| formula | symmetry | system | theory | remark | result |
|---|---|---|---|---|---|
| KLi6PO6 | R-3m | - | HSE06 hybrid DFT | - | calculated band gap E$_g$ 5.9 eV |
| Rb$_2$ThSnS$_4$ | P2/m, monoclinic | - | r2SCAN meta-GGA | - | volume per atom 30 Å³ per atom |
| InNbO$_4$ | I4$_1$/a, tetragonal | - | DFT-LDA | doubtful: it includes the strain energy of another functional's geometry | enthalpy of formation -2.5 eV atom⁻¹ |
| YTiMoIr$_2$ | I-4m2, tetragonal | - | PET-OMat-S (machine-learned potential) | - | C44 40.45 GPa; ν$_H$ 0.368; longitudinal wave speed c$_L$ in a polycrystal 4.560 km s⁻¹; transverse sound velocity v$_t$ of the polycrystalline aggregate 2.083 km s⁻¹; θ$_D$ from elastic constants 259.9 K |
| CoMnO3 | R3 | - | r2SCAN meta-GGA | - | highest spin moment of any atom 2.704 μ_B |
| CsNaMg$_2$AsP | Imm2, orthorhombic | - | DFT (PBEsol) | - | harmonic average of the effective mass of holes over crystal directions 0.622 mₑ; polycrystalline shear modulus in the Voigt-Reuss-Hill approximation 12.32 GPa; polycrystalline Young's modulus (Hill) 31.18 GPa; maximum phonon frequency at Γ (simulation cell) 359.2 cm-1; mixing energy relative to CsNaMg$_2$P$_2$ and CsNaMg$_2$As$_2$ in the P4mm structure 1.212 meV per atom; ν$_H$ 0.266 |
| LiAgBiAsO6 | R3 | - | sX-LDA | - | average electron effective mass 0.39 mₑ |
| Ba$_4$N$_2$HBr | R-3m, rhombohedral | - | vdW-DF3-opt2 | - | volume per atom 26 Å³ per atom |
| MgCd$_2$F$_6$ | P-31m, trigonal | - | DFT (PBEsol) | without LO-TO splitting | maximum zone-center phonon frequency (no LO-TO splitting) 446 cm-1 |
| Si2Te3S | Cm | - | PET-OMat-S+D3(BJ) (machine-learned potential) | - | volume per atom 31 Å³ per atom |
| In$_4$SiGe$_3$O$_{14}$ | P1, triclinic | - | r²SCAN+D3(BJ) | doubtful: the cell isn't fully relaxed | harmonic average of the effective mass of holes over crystal directions 1.716 mₑ; mixing energy relative to In$_2$Si$_2$O$_7$ and In$_2$Ge$_2$O$_7$ in the P21/c structure 3.706 meV per atom |
| Ca$_2$Ga$_3$Al | Cm, monoclinic | - | BEEF-vdW | - | density of states N(E) averaged over approximately E$_F$ ± 0.2 eV 0.366 states/eV per atom |
| Mg$_4$YSc$_3$Ir$_2$ | Amm2, orthorhombic | (010) in-plane biaxial strain of -0.75% | HSE06 hybrid DFT | - | volume per atom 21 Å³ per atom |
| Mg$_2$Zn$_2$SeTe$_3$ | P-4m2, tetragonal | - | PBE0 | - | calculated band gap E$_g$ 3.2 eV |
| Mg$_2$HgZn$_2$Te$_5$ | R3m, rhombohedral | - | r²SCAN+D3(BJ)+SOC | - | average electron effective mass 0.11 mₑ |
| LaAg$_2$Al$_2$ | I4/mmm, tetragonal | - | SCAN+rVV10 | - | density of states N(E) averaged over approximately E$_F$ ± 0.2 eV 0.569 states/eV per atom |
| AlB$_3$SbAs$_3$ | Pm, monoclinic | - | DFT (PBEsol) | doubtful | average electron effective mass 0.29 mₑ |
| MnIrGa | I4mm, tetragonal | - | DFT (PBEsol) | not the ground state | density of states N(E) averaged over approximately E$_F$ ± 0.2 eV 0.667 states/eV per atom; ⟨v$_F$⟩ 2.880 10⁵ m/s; spin polarization near the Fermi level 56.37 %; polycrystalline shear modulus in the Voigt-Reuss-Hill approximation 104.6 GPa; polycrystalline Young's modulus (Hill) 272.8 GPa; C11 454.8 GPa |
| MgPO$_3$ | R-3, rhombohedral | - | SevenNet-0 (machine-learned potential) | without LO-TO splitting | maximum zone-center phonon frequency (no LO-TO splitting) 633 cm-1 |
| Hf$_3$Au | Pm-3n, cubic | - | rMS-RPBEl | - | density of states N(E) averaged over approximately E$_F$ ± 0.2 eV 0.909 states/eV per atom |
| Ir$_7$Sn | Fm-3m, cubic | - | DFT-LDA | - | volume per atom 14 Å³ per atom |
| Na$_2$BeGeSe$_3$S | P1, triclinic | (001) in-plane biaxial strain of +0.75% | r2SCAN meta-GGA | - | longest center-to-vertex distance in the Na coordination polyhedron 2.991 Å; strain perpendicular to the (001) plane -0.263 % |
| YCuPb$_5$ | P4/mmm, tetragonal | - | HSE06 hybrid DFT | - | calculated band gap E$_g$ 0.0 eV |
| In$_2$B$_2$N$_2$SbAs | Cm, monoclinic | - | HISS | - | density of states N(E) averaged over approximately E$_F$ ± 0.2 eV 0.033 states/eV per atom |